interstitial H near the interface of amorphous Al2O3 on amorphous InGaZn4O7 (1.5 Å into the amorphous Al2O3 from interface 2, bonded to 1 O at charge +1, bonded to 2 Al at charge -1) was studied in TASK (remark: one site in one model; a metastable level in HSE06; the same calculation in HSE06 missed its lab check), where its ε(0/-1) − E_VBM, a-InGaZn4O7 equals 0.38 eV.
O vacancy near the amorphous HfO2/amorphous InGaZn4O7 interface (at a depth of 5.4 Å in amorphous HfO2 from interface 1) was studied in HISS (remark: one site in one model; one charge is only metastable; the defect moves or rebonds away from this site; a lower structure may be missing; the same calculation in HSE06 missed its lab check), where its ε(+2/+1) − E_VBM, a-InGaZn4O7 equals 6.32 eV and its ε(+2/0) − E_VBM, a-InGaZn4O7 equals 5.20 eV.